Relaxed structures from a DFT study of a free-standing 1.24 nm thick (010) film of TiSi2 (Fddd); with a the shortest axis and c the longest, 18 atomic layers, both faces Si-terminated and cut 0.72 Å above the next Ti layer, with 4.9 F atoms/nm² adsorbed in an ordered layer on the top face

They can include metastable forms, forms that only their symmetry keeps from distorting, and reference structures, such as a clean host or a free molecule. Many lattices were held, and may come from another functional.

A film (1 F, 12 Si and 6 Ti atoms), relaxed in PBEsol:
19
Lattice="4.7813 0 0 2.3906 4.2622 0 0 0 26.7" pbc="T T F"
Si 4.92 3.993 7.733
Ti 3.434 2.063 8.308
Si 4.743 0.001 8.935
Si 5.829 2.159 9.452
Ti 2.259 0.02 10.346
Si 3.47 2.138 11.008
Si 4.662 0.018 11.615
Ti 5.852 2.154 12.285
Si 2.271 0.023 13.045
Si 3.467 2.155 13.674
Ti 4.657 0.019 14.409
Si 5.853 2.146 15.073
Si 2.285 0.016 15.684
Ti 3.47 2.167 16.459
Si 4.651 0.012 17.136
Si 5.942 2.163 17.68
Ti 4.628 4.259 18.445
Si 4.111 1.642 19.066
F 3.996 3.198 20.051

A film (1 F, 12 Si and 6 Ti atoms), relaxed in r2SCAN:
19
Lattice="4.7813 0 0 2.3906 4.2622 0 0 0 26.7" pbc="T T F"
Si 4.972 3.954 7.684
Ti 3.426 2.06 8.274
Si 4.734 0.004 8.925
Si 5.814 2.164 9.413
Ti 2.252 0.027 10.314
Si 3.469 2.142 11.008
Si 4.657 0.02 11.587
Ti 5.849 2.158 12.276
Si 2.266 0.026 13.048
Si 3.464 2.156 13.665
Ti 4.652 0.021 14.418
Si 5.848 2.149 15.099
Si 2.28 0.02 15.684
Ti 3.464 2.17 16.479
Si 4.642 0.013 17.171
Si 5.926 2.174 17.692
Ti 2.237 0.018 18.476
Si 4.152 1.636 19.113
F 4.003 3.173 20.079

A film (1 F, 12 Si and 6 Ti atoms), relaxed in PBEsol:
19
Lattice="4.7813 0 0 2.3906 4.2622 0 0 0 26.7" pbc="T T F"
Si 4.998 4.041 7.718
Ti 3.505 2.115 8.294
Si 0.034 0.055 8.925
Si 5.9 2.214 9.438
Ti 2.333 0.08 10.331
Si 3.544 2.198 10.996
Si 4.737 0.076 11.604
Ti 5.928 2.213 12.274
Si 2.347 0.084 13.039
Si 3.538 2.218 13.658
Ti 4.736 0.087 14.412
Si 5.928 2.21 15.071
Si 2.355 0.079 15.672
Ti 3.544 2.225 16.428
Si 4.725 0.066 17.127
Si 1.28 2.265 17.633
Ti 2.275 0.026 18.578
Si 4.334 1.539 18.982
F 4.298 4.068 20.327

A film (1 F, 12 Si and 6 Ti atoms), relaxed in r2SCAN:
19
Lattice="4.7813 0 0 2.3906 4.2622 0 0 0 26.7" pbc="T T F"
Si 5.061 4.004 7.663
Ti 3.497 2.119 8.258
Si 4.805 0.065 8.915
Si 5.885 2.224 9.397
Ti 2.324 0.091 10.292
Si 3.543 2.205 10.996
Si 4.729 0.079 11.572
Ti 5.921 2.216 12.265
Si 2.338 0.086 13.04
Si 3.531 2.216 13.648
Ti 4.727 0.085 14.42
Si 5.919 2.208 15.097
Si 2.344 0.076 15.67
Ti 3.535 2.219 16.446
Si 4.708 0.051 17.167
Si 6.04 2.269 17.633
Ti 2.268 0.038 18.622
Si 4.383 1.512 19.018
F 4.344 4.099 20.388
